Simulation summary

Q: What does rev-vdW-DF2 give for FeB-type HfSi?
A: The average DOS within approximately ±0.2 eV of the Fermi level is 0.230 states/eV per atom.

Q: What does WC give for EuGe2-type CaSi2 (-1.5% biaxial strain in the (11-20) plane)?
A: The average DOS within approximately ±0.2 eV of the Fermi level is 0.207 states/eV per atom and the avg. Fermi velocity v_F is 6.446 10⁵ m/s.

Task: estimate the PBE result for NiFe7 (C2/m).
Answer: average DOS within approximately ±0.2 eV of the Fermi level 0.964 states/eV per atom, degree of spin polarisation around E_F 9.31 % and highest spin moment of any atom 2.273 Bohr magnetons

Q: What does PBE give for MnAg2LuO4 (C2/m)?
A: The average DOS within approximately ±0.2 eV of the Fermi level is 0.149 states/eV per atom, the degree of spin polarisation around E_F is 98.22 % and the highest spin moment of any atom is 3.630 Bohr magnetons.

Task: estimate the PBE result for SnGeSi (Imm2) (-1.6% biaxial strain in the (100) plane).
Answer: average DOS within approximately ±0.2 eV of the Fermi level 0.070 states/eV per atom, energy relative to the unstrained structure 5.167 meV per atom and mean in-plane stress σ_∥ (positive = tensile) -2.026 GPa

Q: What does PBE+D3(BJ) give for CuO (P42/mmc) (at 8 GPa)?
A: The average DOS within approximately ±0.2 eV of the Fermi level is 0.553 states/eV per atom and the avg. Fermi velocity v_F is 3.008 10⁵ m/s.

Q: What does WC give for SnAgNi2 (Fm-3m) (on the lattice of Ni2MnSn)?
A: The average DOS within approximately ±0.2 eV of the Fermi level is 0.504 states/eV per atom, the avg. Fermi velocity v_F is 6.798 10⁵ m/s and the highest spin moment of any atom is 0.000 Bohr magnetons.

Q: What does LDA give for ordered Zn3As1.5P0.5 (R-3m)?
A: The average DOS within approximately ±0.2 eV of the Fermi level is 0.178 states/eV per atom.

Q: What does PBEsol give for NiAs (F-43m)?
A: The average DOS within approximately ±0.2 eV of the Fermi level is 0.832 states/eV per atom.

Task: estimate the PBE result for W4MoN5 (Cm) (+2% uniaxial strain along [100]).
Answer: average DOS within approximately ±0.2 eV of the Fermi level 0.556 states/eV per atom, energy relative to the unstrained structure 4.680 meV per atom and applied uniaxial stress (σ > 0 for tension) 7.224 GPa

Task: estimate the LDA result for cubic Laves phase Ni2La (+0.5% biaxial strain in the (111) plane).
Answer: average DOS within approximately ±0.2 eV of the Fermi level 0.572 states/eV per atom

Q: What does WC give for TiScH4 (R-3m)?
A: The average DOS within approximately ±0.2 eV of the Fermi level is 0.332 states/eV per atom.

Q: What does PBEsol give for CoMnNa2As2 (P-4m2) (remark: doubtful)?
A: The average DOS within approximately ±0.2 eV of the Fermi level is 0.661 states/eV per atom, the degree of spin polarisation around E_F is -5.40 % and the highest spin moment of any atom is 2.344 Bohr magnetons.

Q: What does LAK give for CuCdO2 (P4/mmm)?
A: The average DOS within approximately ±0.2 eV of the Fermi level is 0.527 states/eV per atom and the avg. Fermi velocity v_F is 3.659 10⁵ m/s.

Task: estimate the r2SCAN result for PtPdTe2 (P-3m1).
Answer: average DOS within approximately ±0.2 eV of the Fermi level 0.483 states/eV per atom and avg. Fermi velocity v_F 5.737 10⁵ m/s

Task: estimate the LAK result for SrAl2NbO6 (I-42m).
Answer: average DOS within approximately ±0.2 eV of the Fermi level 0.356 states/eV per atom

Task: estimate the LDA result for In3Ge2 (R-3m).
Answer: average DOS within approximately ±0.2 eV of the Fermi level 0.449 states/eV per atom

Task: estimate the PBEsol result for BiSn (P63/mmc).
Answer: average DOS within approximately ±0.2 eV of the Fermi level 0.538 states/eV per atom

Q: What does PBE give for RuCoSi4 (R-3m)?
A: The average DOS within approximately ±0.2 eV of the Fermi level is 0.327 states/eV per atom.

Task: estimate the PBEsol result for Sn2GeC (Cm).
Answer: average DOS within approximately ±0.2 eV of the Fermi level 0.435 states/eV per atom and avg. Fermi velocity v_F 6.168 10⁵ m/s

Task: estimate the r2SCAN result for Nb2ZrN3 (Immm) (+2.4% biaxial strain in the (100) plane, other dimensions held).
Answer: average DOS within approximately ±0.2 eV of the Fermi level 0.375 states/eV per atom

Q: What does RPBE give for Ag2Ni3Ru5 (Cmmm) (on the lattice of Ru5Pt3Ag2)?
A: The average DOS within approximately ±0.2 eV of the Fermi level is 1.598 states/eV per atom.

Q: What does PBEsol give for NiPdGe2 (Pmn21) (-1.2% uniaxial strain along [010])?
A: The average DOS within approximately ±0.2 eV of the Fermi level is 0.309 states/eV per atom and the applied uniaxial stress (σ > 0 for tension) is -1.696 GPa.

Q: What does rSCAN give for MnMoO4 (Cmmm)?
A: The average DOS within approximately ±0.2 eV of the Fermi level is 0.345 states/eV per atom, the degree of spin polarisation around E_F is 25.43 % and the highest spin moment of any atom is 3.278 Bohr magnetons.